Computed values

formula; space group; method; result
FeRh5Pt6; Immm; r2SCAN; "number of 3d electrons per iron atom in filled states 6.4; Fe 3d-band center vs. E_F (occupied states) -3.96 eV; number of 4d electrons per rhodium atom in filled states 8.2; Rh 4d-band center vs. E_F (occupied states) -2.79 eV; number of 5d electrons per platinum atom in filled states 8.9; Pt 5d-band center vs. E_F (occupied states) -3.87 eV"
Sc3Zn3Al2; Cmcm; r2SCAN; "worst-axis ρ_0λ 22.1 ×10⁻¹⁶ Ω m²; spin polarization P of the electric current 7 %"
Sc7Pd2Te2; Imm2; r2SCAN; "worst-axis ρ_0λ 139 ×10⁻¹⁶ Ω m²; spin polarization P of the electric current 15 %"
C12H9Br3N2Zn; P-1; r²SCAN+rVV10; "electric field gradient (EFG) V_zz at zinc nuclei 3.99 ×10²¹ V/m²; EFG asymmetry parameter η at the Zn site 0.96; modulus of the zinc nuclear quadrupole coupling e²Qq/h 11.8 MHz; Zn NQR frequency ν_NQR (highest line) 3.14 MHz"
HgS; P4_2/mnm; r²SCAN+rVV10; "real part of the dielectric function at 633 nm 7.7; ε_2 at 633 nm 2.8"
PdS2O7; P21/c; HSE06; calculated energy gap 3.57 eV
YPdSi3; I4mm; r2SCAN; "real part of the dielectric function at 633 nm 0.76; ε_2 at 633 nm 23"
GaCr3N2; Cmcm; r2SCAN; "logarithmic derivative of the magnetic moment with respect to volume 0.82; inverse volume compressibility 174 GPa"
K8AlSb4; Fd-3m; r²SCAN+rVV10; local magnetic moment on Sb 0.09 μB
K3AlTe3; P2_1/c; r²SCAN+rVV10; "shortest Al–Te distance 2.59 Å; shortest K–Te distance 3.43 Å"
PdIBr4; P-1; HSE06; calculated E_g (direct) 1.22 eV
Zr2Ni4GaAl; P-3m1; r2SCAN; "unscreened Drude ħω_p 4.44 eV; minimum Drude plasma frequency over polarization directions 3.70 eV; lowest plasmon energy ħω_pl 15.11 eV; total solar absorptance of an opaque surface 48 %; daylight transmittance of a 10 nm film 27 %; hyperbolic bandwidth 0.00 eV"
Mg5Au4Zn; P4/mmm; r2SCAN; formation energy -0.51 eV per atom
Li3NdSb2; P-3m1; r2SCAN; "mean atoms-in-molecules (AIM) basin volume for Li 3.9 Å^3; mean atoms-in-molecules (AIM) basin volume for Nd 22.4 Å^3; mean atoms-in-molecules (AIM) basin volume for Sb 50.1 Å^3"
PdAl2Cl8; P2_1/c; r²SCAN+rVV10; elastic modulus c46 1.0 GPa
La2NiGaSe5; Cmc2_1; r2SCAN; bulk elastic modulus 52 GPa